{"formula": "NpH₂Br₆", "sg": "Pnnm", "xc": "r2SCAN+rVV10", "number of 6d electrons per neptunium atom in filled states": 2.2, "number of 5f electrons per neptunium atom in filled states": 3.9, "centroid of the occupied Np 5f PDOS (E_VBM = 0) [eV]": -0.74, "number of 1s electrons per hydrogen atom in filled states": 0.6, "centroid of the occupied H 1s PDOS (E_VBM = 0) [eV]": -5.59, "number of 4p electrons per bromine atom in filled states": 5.2}
{"formula": "delta-CsPbI₃", "sg": "Pnma", "xc": "r2SCAN+rVV10", "electron density-of-states effective mass [m₀]": 1.7, "300 K effective density of conduction-band states NC [cm⁻³]": 5.5e+19, "E_CB2 − E_CB1 [eV]": 0.00, "mh* [m₀]": 1.5, "hole DOS effective mass [m₀]": 2.4, "valence band effective density of states Nv at room temperature [cm⁻³]": 9.3e+19}